First-principles data

Formula, Space group, System, Method, Remark, Result, observed
MgCd4SeTe4, Cm, "(010) surface, 9.1 Å film", hybrid DFT (HSE06), -, calculated Eg^dir 2.384 eV, -
ZnMnBaF6, P312, "neutral Xe interstitial (Xe_i), 27-atom cell", TASK, -, calculated largest energy gap near the Fermi level 5.073 eV; calculated energy separation between the highest filled and lowest empty states 5.073 eV, -
copper(I) oxide (Cu2O), Cmcm, "(100)-oriented surface, 11.0 Å film", hybrid DFT (HSE06), -, EA 3.77 eV, Cu2O (Pn-3m): electron affinity = 3.1 eV (approximate value)
Rh2CaGe2, P4/nmm, "neutral Rh vacancy (VRh) (5-fold site), 30-atom cell", DFT (r2SCAN), -, average outward movement of the atoms coordinating the defect site -0.137 angstrom; displacement d_max of the most displaced host atom 0.197 angstrom, -
Bi2RhY, C2/m, "Au-for-Rh substitution (AuRh), 1 in 8", SOGGA, "doubtful: the cells may differ in a second way, such as a distortion that only some of them made, so their differences needn't come from the stated change", N(E) within ~0.4 eV of EF 0.549 states/eV per atom, -
Mn2NbHf, Fm-3m, -, SevenNet-0 (machine-learned potential), -, vL (polycrystal) 4.491 km/s; transverse elastic wave velocity in the polycrystal 1.276 km/s; Debye temperature from elastic constants 175.7 K, -
SiO2, P1, "Mg substituting for Si (site 2 of 4), 1 in 8", DFT (r2SCAN), -, E_onset (α = 10 μm⁻¹) 8.308 eV; reflectance R at λ = 589 nm 2.841 %; refractive index at 589 nm 1.313; imaginary part of the refractive index at 589 nm 0.236; refractive index at 193 nm 1.503; imaginary part of the refractive index at 193 nm 0.016, -
SnZnNb14, P4/mmm, -, DFT (PBEsol), -, N(E) within ~0.4 eV of EF 1.034 states/eV per atom, -
AuK5O2Te, P4/mmm, "neutral K vacancy (VK) (10-fold site), 36-atom cell", r²SCAN+D3(BJ), -, total magnetic moment per cell 1 μB; maximum site-projected spin moment 0.115 μB, -
NiPd3, C2/m, "Co-for-Ni substitution (CoNi), 1 in 8", DFT (r2SCAN), -, substitution energy E_sub -0.13 eV, -
NbNiCuAl, F-43m, "(110) surface, 4.2 Å film", DFT (PBEsol), -, work function Φ 4.59 eV, -
In2AsSb, I-42d, -, DFT (PBEsol), -, C44 30.94 GPa; Hill-averaged Poisson ratio 0.294; Vickers hardness (empirical model) 3.505 GPa; vL (polycrystal) 3.752 km/s; transverse elastic wave velocity in the polycrystal 2.026 km/s; Debye temperature from elastic constants 213.6 K, -
PtSn2NbTe8, P2/m, -, r²SCAN+D3(BJ), -, average volume per atom 29.7 Å³/atom, -
PbGaZn4Ag2Ba2, C2, -, PET-MAD-S 1.6 (machine-learned potential), -, formation energy per atom -0.31 eV atom⁻¹, -
ZrHf2SSe3Te2, Cm, -, r²SCAN+D3(BJ), -, formation energy per atom -1.43 eV atom⁻¹, -
MoRhO5, Pmma, -, DFT (r2SCAN), -, total magnetic moment per atom 0.09 μB/atom, -
pseudobrookite-type iron dititanate, -, -, HLE16, -, calculated band-gap energy 0.33 eV, -
PdCaAs2, Cmcm, "(001)-oriented surface, 4.6 Å film", hybrid DFT (HSE06), -, work function Φ 4.31 eV, -
Mo2Se3Te, P3m1, "Zr-for-Mo substitution (ZrMo) (next to 3 Se and 3 Te), 1 in 8", r²SCAN+rVV10, "doubtful: the moment doesn't fit the electron count, so bands are partly filled on this k-mesh", total magnetic moment per cell 1.869 μB; maximum site-projected spin moment 0.369 μB, -
L10 CuAu, P4/mmm, "Ge-for-Au substitution (GeAu), 25% Ge", PBEsol+D3(BJ), -, N(E) within ~0.4 eV of EF 0.318 states/eV per atom, -
BiInTe2, R-3m, "(11-20)-oriented surface, 9.0 Å film", DFT (r2SCAN), -, EA 3.88 eV, -
KMnCl3, P4/mbm, -, HSE06+SOC, not the ground state, maximum site-projected spin moment 4.600 μB; largest orbital moment magnitude on any atom 0.001 μB, "KMnCl3 (α, Pnma): ordered moment = 4.6 μB (for Mn)"
IrFeCaP2, I-4m2, "(100)-oriented surface, 3.9 Å film", hybrid DFT (HSE06), "doubtful: the cells may differ in a second way, such as a distortion that only some of them made, so their differences needn't come from the stated change", maximum site-projected spin moment 2.899 μB, -
Hf4PdCu, P4/mmm, -, PET-MAD-S 1.6 (machine-learned potential), -, formation energy per atom -0.33 eV atom⁻¹, -
Mo2Nb6Hf, C2/m, -, r²SCAN+SOC, -, N(E) within ~0.2 eV of EF 1.067 states/eV per atom, -
Pb3Sn2SeTe4, I4/mmm, "(110) surface, 12.6 Å film", r²SCAN+rVV10, -, valence band maximum below the vacuum level 4.26 eV, -
TiZr2Hf2Se10, P3m1, "neutral Ti on the Hf site (TiHf) (site 1 of 2), 45-atom cell, from the pure elements", SevenNet-0+D3(BJ) (machine-learned potential), -, E_f 0.79 eV, -
FeAuZn, P4/nmm, "(100) surface, 11.8 Å film", DFT (r2SCAN), -, work function Φ 4.28 eV, -
GaAg2BO4, I-4, "(100)-oriented surface, 9.7 Å film", HSE03, -, valence band maximum below the vacuum level 5.85 eV, -
RbScS2, R-3m, "(11-20) surface, 11.4 Å film", DFT (r2SCAN), -, valence band maximum below the vacuum level 4.52 eV, -
Cd2HgO3, R-3m, "(10-10) surface, 4.9 Å film", DFT (PBEsol), -, calculated band-gap energy 0.00 eV, -
V2ZrHfSe8, C2/m, -, r²SCAN+D3(BJ), -, avg. interlayer spacing 6.110 angstrom, -